Calculated properties

r²SCAN run on bcc Mo Σ11 (113)[1-10] symmetric tilt grain boundary containing Ta, substitutional at a Mo site 1.3 Å from the GB plane, one solute per 0.99 nm² (remark: this method missed its lab check) finished: E_seg relative to a substitutional site in bulk Mo (negative if bound) = 0.10 eV